First-principles data

formula	symmetry	theory	min. optical phonon freq. at Γ (imag. as negative) [cm-1]
SrBiO₂I	Cmcm, orthorhombic	PET-OMAD-S (machine-learned potential)	52.27